formula & space group & functional & result \\
\hline
Mn6Ni16P7 & Fm-3m & r2SCAN meta-GGA & interband ε2 (0.5 eV) 72; interband ε2 (0.75 eV) 60; interband ε2 (1 eV) 48; interband ε2 (1.25 eV) 36; interband ε2 (1.5 eV) 30; interband ε2 (2 eV) 21 \\
ScRhZn2 & I4/mmm & r2SCAN meta-GGA & interband ε2 (3 eV) 22; interband ε2 (5 eV) 5.9 \\
La2PdPtSn4 & Pm & r2SCAN meta-GGA & interband ε2 (0.5 eV) 42; interband ε2 (0.75 eV) 29; interband ε2 (1 eV) 18; interband ε2 (1.25 eV) 16; interband ε2 (1.5 eV) 19; interband ε2 (2 eV) 19 \\
ScIrSb & Pnma & r2SCAN meta-GGA & interband ε2 (3 eV) 14; interband ε2 (5 eV) 9.1 \\